DFT results

1. AgSbOSe (#156): PBE density of states within about 0.4 eV of the Fermi energy 0.343 states/eV per atom